Calculated properties

Task: estimate the r²SCAN result for YSc₃S₆ (P2₁/m, #11).
Answer: shear modulus μ 41.2 GPa, Young's modulus (Y) 106 GPa, Poisson's ratio σ 0.29, calculated density 3.39 g cm⁻³, K 81.1 GPa and universal anisotropy factor A_U 0.35

Q: What does r²SCAN give for Ag₄SF₂ (P2₁/m, #11)?
A: The mean Ag Bader volume is 18.9 Å³, the mean S Bader volume is 21.0 Å³ and the mean F Bader volume is 12.6 Å³.

Task: estimate the r²SCAN result for NaYZrS4 (P2/m).
Answer: shortest Zr–S distance 2.54 Å, shortest Y–S distance 2.70 Å and shortest Na–S distance 2.95 Å

Q: What does r2SCAN+U give for NaCaMoF₆ (P3̄1c, #163)?
A: The magnitude of C_Q(Ca) is 3.23 MHz, the highest ν_NQR(Ca) is 0.692 MHz, the V_zz(Mo) is 2.76 ×10²¹ V/m², the asymmetry parameter of the electric field gradient at Mo is 0.00, the magnitude of C_Q(Mo) is 1.47 MHz and the highest ν_NQR(Mo) is 0.441 MHz.

Q: What does r2SCAN+rVV10 give for AgInCr₄Te₈ (F4̄3m, #216)?
A: The magnitude of the Cr spin magnetic moment with spin-orbit coupling is 3.17 μB, the magnitude of the Te spin magnetic moment with spin-orbit coupling is 0.14 μB and the total spin mag. moment incl. SO coupling is 12.06 μB per formula unit.

Q: What does r²SCAN give for Sr₃Ni₃Zn (Cmcm, #63)?
A: The reflectance trough wavelength is 470 nm and the reflectance R(λ_dip) is 50 %.

Q: What does r²SCAN give for Ba₂Sr₂Pd (P4/mmm, #123)?
A: The average QTAIM charge of Ba is 0.87 e, the average QTAIM charge of Sr is 0.09 e and the average QTAIM charge of Pd is -1.91 e.

Q: What does r²SCAN give for Ca₄Zn (I4/mmm, #139)?
A: The interband part of Im ε(ω) at a photon energy of 0.5 eV is 49, the interband part of Im ε(ω) at a photon energy of 0.75 eV is 31, the interband part of Im ε(ω) at a photon energy of 1 eV is 15, the interband part of Im ε(ω) at a photon energy of 1.25 eV is 13, the interband part of Im ε(ω) at a photon energy of 1.5 eV is 9.6 and the interband part of Im ε(ω) at a photon energy of 2 eV is 4.0.

Q: What does r2SCAN+rVV10 give for K₃Ce₂ZrSe₆ (C2/m, #12)?
A: The V/N is 29.3 Å³/atom.

Q: What does r2SCAN+rVV10 give for Cs₃Sm₃PuS₈ (R3̄m, #166)?
A: The m_h* (ab plane) is 1.3 m0 and the c-axis hole effective mass is 10 m0.

Task: estimate the r²SCAN result for PtAu₂Zn₈ (C2/m, #12).
Answer: electronic density of states at the Fermi level N(E_F) 0.28 per eV per atom

Q: What does r²SCAN give for Hf₄C₃P (R3̄m, #166)?
A: The interband part of Im ε(ω) at a photon energy of 3 eV is 12 and the interband part of Im ε(ω) at a photon energy of 5 eV is 10.

Q: What does r2SCAN+U give for Ba₂PrWO₆ (C2/m, #12)?
A: The DOS effective mass m_d* of the conduction band is 1.7 m0, the effective density of states at the conduction band edge at 300 K is 5.4e+19 cm^-3, the ΔE to next CB (same spin) is 0.15 eV, the hole eff. mass is 3.1 m0, the valence band DOS mass is 3.9 m0 and the valence band effective density of states N_v at 300 K is 1.9e+20 cm^-3.

Q: What does r2SCAN+rVV10 give for C₁₂H₁₀Cl₂HgN₄O₂ (P2/c, #13)?
A: The CBM effective mass is 2.60 m0.

Task: estimate the r²SCAN result for SrLa₂In₆ (P6/mmm, #191).
Answer: interband part of Im ε(ω) at a photon energy of 0.5 eV 47, interband part of Im ε(ω) at a photon energy of 0.75 eV 30, interband part of Im ε(ω) at a photon energy of 1 eV 24, interband part of Im ε(ω) at a photon energy of 1.25 eV 24, interband part of Im ε(ω) at a photon energy of 1.5 eV 30 and interband part of Im ε(ω) at a photon energy of 2 eV 17

Task: estimate the r²SCAN result for Sc₅NpN₆ (C2/m, #12).
Answer: electron occupation of the 2p subshell per nitrogen atom 4.1 and occupied N 2p band center relative to the Fermi level -3.83 eV

Task: estimate the r²SCAN result for Sr₂Pd₆BiP (Pmmn, #59).
Answer: formation enthalpy -0.68 eV atom⁻¹

Task: estimate the r²SCAN result for SrIrCuAl₅ (Imm2, #44).
Answer: real permittivity ε′ at 633 nm -5.7 and imaginary part of the dielectric function at 633 nm 21

Task: estimate the HSE06 result for CrSnTaO6 (P-31c).
Answer: computed band-gap energy 4.07 eV

Task: estimate the HSE06 result for BaLa₂IrO₆(O₂) (P2/m, #10).
Answer: computed direct band gap 2.06 eV

Task: estimate the HSE06 result for CsAg₂Br₂F (P2₁/m, #11).
Answer: computed direct band gap 2.83 eV and computed band gap in the presence of spin-orbit coupling 2.71 eV

Task: estimate the r²SCAN result for apatite-type Pb₅(AsO₄)₃Cl.
Answer: electron occupation of the 4p subshell per arsenic atom 1.2, VBM-referenced center of mass of the occupied As 4p partial DOS -4.76 eV, electron occupation of the 2p subshell per oxygen atom 4.9, VBM-referenced center of mass of the occupied O 2p partial DOS -2.61 eV, electron occupation of the 3p subshell per chlorine atom 5.5 and VBM-referenced center of mass of the occupied Cl 3p partial DOS -1.53 eV

Q: What does r²SCAN give for Sc2RuAl (P4/mmm)?
A: The electron occupation of the 3d subshell per scandium atom is 1.8, the occupied Sc 3d band center relative to the Fermi level is -1.79 eV, the electron occupation of the 4d subshell per ruthenium atom is 7.5, the occupied Ru 4d band center relative to the Fermi level is -1.88 eV, the electron occupation of the 3p subshell per aluminum atom is 2.5 and the occupied Al 3p band center relative to the Fermi level is -2.21 eV.

Q: What does r2SCAN+rVV10 give for C₁₄H₁₁N₃S (C2, #5)?
A: The CBM effective mass is 5.20 m0.

Task: estimate the r²SCAN result for Ba₂PdTaO₆ (Fm3̄m, #225).
Answer: interband part of Im ε(ω) at a photon energy of 3 eV 1.4 and interband part of Im ε(ω) at a photon energy of 5 eV 3.5

Q: What does r²SCAN give for CuScSnSe₃ (P2₁/m, #11)?
A: The DOS effective mass m_d* of the conduction band is 1.8 m0, the effective density of states at the conduction band edge at 300 K is 6e+19 cm^-3, the gap to the next-higher conduction band is 0.00 eV, the hole eff. mass is 1.5 m0, the valence band DOS mass is 3.5 m0 and the valence band effective density of states N_v at 300 K is 1.7e+20 cm^-3.

Task: estimate the r²SCAN result for TiTaAl (P63/mmc).
Answer: total DOS at the Fermi energy calculated with SOC 0.33 per eV per atom and atomization energy per atom with SOC 5.60 eV atom⁻¹

Q: What does r²SCAN give for Y2CoPt (Pmc21)?
A: The single-crystal elastic constant C44 is 31.3 GPa, the single-crystal elastic constant C55 is 38.9 GPa and the single-crystal elastic constant C66 is 36.1 GPa.

Task: estimate the r²SCAN result for BaZnIn (P6̄m2, #187).
Answer: mean Ba Bader volume 29.5 Å³, mean Zn Bader volume 27.7 Å³ and mean In Bader volume 36.6 Å³

Q: What does r²SCAN give for Cu₄Au₄Sn (I4/m, #87)?
A: The formation enthalpy is 0.02 eV atom⁻¹.

Task: estimate the HSE06 result for La₂Zn₂O₅ (Pnma, #62).
Answer: computed direct band gap 3.40 eV and computed band gap in the presence of spin-orbit coupling 3.40 eV

Q: What does r2SCAN shifted to the HSE06 gap give for Li2Al(CO3)(PO4) (P21/m)?
A: The n_∞ is 1.56, the ε_∞ is 2.44, the n(589 nm) is 1.57, the static electronic birefringence is 0.088, the 589 nm birefringence is 0.092 and the Abbe's number is 82.